Calculated properties

compound & symmetry & functional & result \\
\hline
monoclinic O₅TeZn₂ & C2/c & r2SCAN+rVV10 & density 6.36 g/cm³; energy above competing phases 15 meV/atom; cohesive energy 3.93 eV/atom \\
triclinic Ba₇CaO₃₂Sr₈ & P1 & r2SCAN0 & density 5.01 g/cm³; energy above competing phases 32 meV/atom \\